DFT results

r2SCAN meta-GGA predicts that Ta2AlLuO8 (space group P2) has an elastic Debye temperature θD of 433.9 K. r2SCAN meta-GGA predicts that Hg2Cd2S3Se (space group Pm) has a theoretical band gap of 0.4 eV. optPBE-vdW gives a (100)-cut slab of NiPtFeMo (roughly 7 Å in thickness, outermost Fe sites occupied by Mn) (remark: doubtful) a magnetic moment per atom of 0.6 μ_B/atom. HSE03 gives the (100) CuAuCaGe2 surface (space group I-4m2) (10.6 Å thick) an electronic DOS in a window of about ±0.2 eV centered on the Fermi energy of 0.382 states/eV per atom. TM gives SnZr4 (space group Imma) (remark: doubtful: it includes the strain energy of another functional's geometry) a heat of formation of -0.3 eV atom⁻¹. PET-MAD-S 1.6 (machine-learned potential) gives FrLi2AgS2 (space group C2/m) a Hill-averaged shear modulus GH of 4.66 GPa, a Hill-averaged Young's modulus of 12.11 GPa, a highest Γ-point phonon frequency of the simulation cell of 592.0 1/cm, a Voigt-Reuss-Hill Poisson ratio ν_VRH of 0.299, a polycrystalline longitudinal sound velocity of 2.175 km s⁻¹ and a polycrystalline transverse sound velocity of 1.164 km s⁻¹. DFT-LDA predicts that the (010) AuFeSb4 surface (space group P21/c) (12.8 Å thick) (remark: doubtful) has a work function Φ of 4.4 eV. HSE12s gives the (11-20) AlGa4N2P3 surface (space group R3m) (7.2 Å thick) (remark: doubtful: this k-mesh is coarse for a metal) an electron affinity χ of 3.9 eV. PET-OMat-S (machine-learned potential) predicts that In2PdLa2 (space group C2/m) has a heat of formation of -0.6 eV atom⁻¹. DFT (PBEsol) gives a neutral O vacancy (4-fold site) in CdVO3 (space group Pnma) (40-atom cell) a total magnetization of the cell of 8 Bohr magnetons and a maximum spin magnetic moment on a single atom of 0.749 Bohr magnetons. PBE0 predicts that a Mg-for-Na substitution (6-fold site) in Na3Fr2I5 (space group C2/m) (1-in-9 replacement) (remark: doubtful: differences from other cells or methods may come from unequal k-meshes, smearings or other settings) has a maximum spin magnetic moment on a single atom of 0.185 Bohr magnetons. DFT (PBEsol) gives MoVUO6 (space group Cm) a magnetic moment per atom of 0.6 μ_B/atom. mBEEF gives the (100) cesium tetrafluoroantimonate surface (space group C2) (3.8 Å thick) (remark: doubtful: it includes the strain energy of another functional's geometry) a γ_surf of 0.1 J m⁻². B3LYP predicts that a neutral F interstitial in OsRb2F2Cl4 (space group C2/m) (cell size N_atoms = 36) has a theoretical widest DOS gap near the Fermi level EF of 0.920 eV, a theoretical energy separation between the highest filled and lowest empty states of 0.478 eV, a total magnetization of the cell of 9 Bohr magnetons and a maximum spin magnetic moment on a single atom of 1.380 Bohr magnetons. HSE06 hybrid DFT gives a Ti-for-Zr substitution in ZrPbK2Te4 (space group P2/m) (1-in-4 replacement) a theoretical widest DOS gap near the Fermi level EF of 0.627 eV and a theoretical energy separation between the highest filled and lowest empty states of 0.627 eV. HISS predicts that the (010) Cd5S2Se2Te surface (space group Cm) (4.3 Å thick) has a theoretical direct band gap of 3.228 eV.